Computed values

crystal, functional, remark, static dielectric constant
Al2O3-MgO-P2O5 glass (molar ratio 52.8:40:7.2), DFT (r2SCAN), a learned potential made the glass, 7.79
amorphous Si61La39 oxynitride with 20% N, DFT (r2SCAN), a learned potential made the glass, 13.9
Al2O3-La2O3-TiO2 glass (molar ratio 58.9:28:13.1), DFT (r2SCAN), a learned potential made the glass, 14.0
Se75Si25 glass, DFT (r2SCAN), a learned potential made the glass, 5.85
amorphous Zn75Si15In10 oxide, DFT (r2SCAN), a learned potential made the glass, 11.1
In2O3-MgO-SnO2-ZnO glass (molar ratio 38.9:29.2:22.2:9.7), DFT (r2SCAN), a learned potential made the glass, 14.3
Se39Ge32As29 glass, DFT (r2SCAN), a learned potential made the glass, 14.5
amorphous B70Li30 oxide, DFT (r2SCAN), a learned potential made the glass, 5.56
Hf0.6Zr0.4O2 glass, DFT (r2SCAN), a learned potential made the glass, 21.4
amorphous Ta83Zr17 oxide, DFT (r2SCAN), a learned potential made the glass, 18.2
"ZnO-In2O3-SnO2 glass (25 mol% In2O3 and 16.2 mol% SnO2, balance ZnO)", DFT (r2SCAN), a learned potential made the glass, 15.2
Ge43Se40As17 glass, DFT (r2SCAN), a learned potential made the glass, 17.1
"ZrO2-SiO2 glass (36 mol% SiO2, balance ZrO2)", DFT (r2SCAN), a learned potential made the glass, 14.3
Te61Ge18As16Sb5 glass, DFT (r2SCAN), a learned potential made the glass, 23.5
Ta2O5-Al2O3-La2O3-SiO2 glass (molar ratio 51.4:23.4:12.1:13.1), DFT (r2SCAN), a learned potential made the glass, 14.2
TiO2-Ta2O5-SiO2 glass (molar ratio 80.2:9.9:9.9), DFT (r2SCAN), a learned potential made the glass, 21.2